DFT results

With r2SCAN meta-GGA, we obtain for Ti5Sn4 [P63/mcm] an average Bader volume per Ti atom of 12.7 Å^3 and an average Bader volume per Sn atom of 26.9 Å^3. With HSE06 hybrid DFT, we obtain for UPbBr$_6$ [C2/c] a computed bandgap of 2.75 eV. Calculations on PdTl$_2$F$_6$ [P$\bar{3}$m1] with r2SCAN meta-GGA yield a Pugh's ratio B/G of 2.73, a longitudinal sound velocity of 2.58 km/s, a transverse acoustic velocity of 1.28 km/s, an average elastic wave velocity v$_m$ of 1.43 km/s, a θ$_{Debye}$ of 170 K and a minimum lattice thermal conductivity κ$_{min}$ of 0.45 W/(m·K). Calculations on Sc12RuIn3 [P4/mmm] with r2SCAN meta-GGA yield a theoretical density of 4.57 g/cm3. Calculations on C$_4$H$_8$BNaO$_4$ [C2/c] with r²SCAN+rVV10 yield a hole effective mass m$_h$* at 2° from the (100) normal of 1.9 m_0, a hole mass 2° off the c-axis of 4.9 m_0 and an effective hole mass parallel to b of 21 m_0. Calculations on WRbSbO$_6$ [Ima2] with r2SCAN meta-GGA yield an electron DOS effective mass of 1.9 m_0, a N$_c$ at 300 K of 6.6e+19 cm⁻³, an energy separation to the next conduction band of 0.60 eV, a m$_h$* of 3.7 m_0, a valence-band density-of-states effective mass of 5.8 m_0 and a valence band effective density of states N$_v$ at 300 K of 3.5e+20 cm⁻³. Calculations on AlAg [Pmmn] with r2SCAN meta-GGA yield a plasma energy ħω_p of 6.05 eV, a root-mean-square Fermi velocity of 10.1 ×10⁵ m/s, a resistivity–mean free path product (ρλ) of 14.4 ×10⁻¹⁶ Ω m², a minimum plasma frequency of 5.49 eV, a largest principal plasma frequency of 6.38 eV and an electrical resistivity times electron mean free path (ρ·λ) for transport along the best axis of 13.2 ×10⁻¹⁶ Ω m². Calculations on AgBr$_5$ [P2$_1$/m] with r²SCAN+rVV10 yield a per-atom electron population of the occupied Ag(4d) states of 9.9, a DOS-weighted average of E − E$_{VBM}$ over occupied Ag 4d states of -2.14 eV, a per-atom electron population of the occupied Br(4p) states of 5.1 and a DOS-weighted average of E − E$_{VBM}$ over occupied Br 4p states of -2.34 eV.